## RbAu₃PI in No. 156, +4.5% shear strain between [11-20] and [0001]
PBEsol results
energy relative to the unstrained cell: 2.023 meV/atom
shear stress: 0.466 GPa